First-principles data

## amorphous ZrF4 (a-ZrF4), reaction Zr(NMe2)* + F* + Ga(NMe2)3(g) → Zr(NMe2)2* + GaF(NMe2)2(g) at a top Zr atom (originally bonded to 6 F), A = 1.39 nm² per surface cell
r²SCAN+rVV10 results
remark: not checked against measurements; a state may be metastable; one site of one small amorphous model
ΔE_rxn for the ligand-uptake step: 0.42 eV

## clean rutile TiO2(110) surface, reaction Ti(dmae)2* + Hdmae(g) → Ti(dmae)3* + H* (on O) (dmae = 2-dimethylaminoethoxide) at a top Ti atom (originally bonded to 5 O), A = 1.15 nm² per surface cell
HSE06-D3(BJ)//r²SCAN+rVV10 results
remark: not checked against measurements; a state may be metastable; crowded by its periodic images; sensitive to the slab's thickness
ΔE_rxn for the ligand-uptake step: -1.48 eV

## SnF4(001), reaction Sn* + F* + CH3COOH(g) → Sn(CH3COO)* + HF(g) at a top Sn atom (originally bonded to 6 F), 1.65 nm² cell
RPBE//r²SCAN+rVV10 results
remark: not checked against measurements
ΔE_rxn for the ligand-uptake step: 0.09 eV

## MgF2(110), reaction Mg(C2H5)* + F* + Zn(C2H5)2(g) → Mg(C2H5)2* + ZnF(C2H5)(g) at a top Mg atom (originally bonded to 5 F), A = 1.58 nm² per surface cell
ωB97M-V//r²SCAN+rVV10 results
remark: not checked against measurements
ΔE_rxn for the ligand-uptake step: 2.52 eV

## m-ZrO2(-111) fluorinated to 18.0 F per nm², reaction Zr(acac)2* + F* + Hacac(g) → Zr(acac)3* + HF(g) at a top Zr atom (originally bonded to 6 F; already out on the surface, 6.4 Å from its lattice site), restructured surface, 1.33 nm² supercell
r²SCAN+rVV10 results
remark: not checked against measurements; crowded by its periodic images; the surface has many rebuilt forms, and lower ones may exist; the surface is metastable, as it has a lower form
ΔE_rxn for the ligand-uptake step: -0.01 eV

## FeF3(01-12), fivefold site, reaction Fe* + F* + HCl(g) → FeCl* + HF(g) at a top Fe atom (originally bonded to 5 F), A = 1.33 nm² per surface cell
HSE06-D3(BJ)//r²SCAN+rVV10 results
remark: not checked against measurements; a state may be metastable
ΔE_rxn for the ligand-uptake step: 0.00 eV

## β-phase ZrF4(-111), reaction Zr(OCH3)2* + F* + Si(CH3)3(OCH3)(g) → Zr(OCH3)3* + SiF(CH3)3(g) at a top Zr atom (originally bonded to 6 F), A = 1.80 nm² per surface cell
HSE06-D3(BJ)//r²SCAN+rVV10 results
remark: not checked against measurements; a state may be metastable
ΔE_rxn for the ligand-uptake step: -0.12 eV

## α-AlF3(01-12) at its sixfold site, reaction Al* + F* + iPrOH(g) → Al(OiPr)* + HF(g) at a top Al atom (originally bonded to 6 F), 1.92 nm² cell
rev-vdW-DF2//r²SCAN+rVV10 results
remark: not checked against measurements
ΔE_rxn for the ligand-uptake step: -0.03 eV